First-principles data

Task: estimate the DFT-r2SCAN result for Ba4PBiO [I4mm] (+2.25% shear strain between [100] and [001]).
Answer: calculated Eg 0.90 eV

Q: What does DFT-HSE06 give for PbInSb [P63mc]?
A: The calculated Eg is 0.00 eV.

Q: What does M06-SX give for ZnHgCd2Se3S [Pmm2] (+2.4% biaxial strain in the (001) plane, other dimensions held)?
A: The calculated Eg is 1.19 eV.

Q: What does DFT (LDA) give for ordered Hf0.5Ti0.5Ru [P4/mmm]?
A: The calculated Eg is 0.00 eV.

Task: estimate the DFT-HSE06 result for CuSrH3 [Cmc21].
Answer: calculated Eg 2.07 eV

Task: estimate the DFT-PBEsol result for MoNb3Si2Ge2 [Pmm2].
Answer: calculated Eg 0.00 eV

Q: What does r²SCAN+D3(BJ)+SOC give for Ga3RuMg2 [R-3m] (-3% biaxial strain in the (0001) plane)?
A: The calculated Eg is 0.00 eV.

Q: What does DFT-r2SCAN give for ZnGaScO4 [R3m] (+1.5% biaxial strain in the (0001) plane)?
A: The calculated Eg is 2.99 eV.

Q: What does SCAN give for WV [P21/m]?
A: The calculated Eg is 0.00 eV.

Task: estimate the DFT-PBEsol result for BiHg2Ba4AsSb2 [Pm].
Answer: calculated Eg 0.00 eV

Q: What does M06-2X give for Sr2MgS3 [P-3m1] (on the lattice of Ca2MgS3)?
A: The calculated Eg is 5.27 eV.

Task: estimate the DFT-PBEsol result for NaAg2ScCl6 [R-3] (-1% uniaxial strain along [1-100]).
Answer: calculated Eg 2.78 eV

Task: estimate the DFT-HSE06 result for BiSr2Sb2 [Immm].
Answer: calculated Eg 0.00 eV

Q: What does DFT-HSE06 give for InAl3N4 [P3m1] (on the lattice of GaAl3N4)?
A: The calculated Eg is 2.97 eV.

Task: estimate the DD-r²SCANH result for Lu2YK3Te6 [C2/m].
Answer: calculated Eg 2.54 eV

Q: What does DFT-HSE06 give for B4N2PAs [P3m1] (remark: doubtful)?
A: The calculated Eg is 0.39 eV.

Q: What does r²SCAN0 give for Al4NP2As [R3m] (on the lattice of Ga4NP2As)?
A: The calculated Eg is 1.53 eV.

Task: estimate the DFT-r2SCAN result for AgCs2Br [P4/mmm] (on the lattice of Cs2AgI).
Answer: calculated Eg 1.06 eV

Task: estimate the r²SCAN+SOC result for Ga2PBi [I-42d] (remark: doubtful: the gap is so narrow that the bands may be crossed or inverted).
Answer: calculated Eg 0.03 eV

Q: What does DD-RSH-CAM give for HfBa2Se4 [I4/mmm] (+1.5% biaxial strain in the (001) plane)?
A: The calculated Eg is 1.36 eV.

Q: What does DFT (LDA) give for pyrite-type SnO2 [Pa-3] (-0.5% uniaxial strain along [111])?
A: The calculated Eg is 1.01 eV.
Measurements on unstrained SnO2 (phase not stated) find a band gap of 3.6 eV (macroscopic bulk).

Task: estimate the evGW0@r²SCAN result for TaCu3Se2Te2 [Cmm2].
Answer: calculated Eg 2.08 eV

Q: What does HISS give for W2S3Te [P1]?
A: The calculated Eg is 1.40 eV.

Task: estimate the HISS+SOC result for AgCs4I3 [Cmmm] (at 8 GPa).
Answer: calculated Eg 1.28 eV

Task: estimate the GLLB-SC result for Ca2Ge [Fm-3m].
Answer: calculated Eg 1.54 eV

Task: estimate the PBEsol+SOC result for Zn3Sr2O5 [Immm].
Answer: calculated Eg 0.51 eV

Q: What does r²SCANh give for ScRbS2 [P63/mmc] (on the lattice of CsScS2)?
A: The calculated Eg is 2.81 eV.

Task: estimate the r²SCAN+D3(BJ)-ATM result for ZrHf4S6Se4 [P3m1].
Answer: calculated Eg 0.89 eV

Task: estimate the mBJ result for GaIn2NaI4 [P2/m] (+1.5% uniaxial strain along [001]).
Answer: calculated Eg 1.77 eV

Task: estimate the DFT-HSE06 result for PdIrSc2 [Cmmm].
Answer: calculated Eg 0.00 eV

Task: estimate the OFR2 result for Nb2GaC [R3m].
Answer: calculated Eg 0.00 eV

Task: estimate the DFT-r2SCAN result for AlB3As2P2 [Fmm2].
Answer: calculated Eg 0.89 eV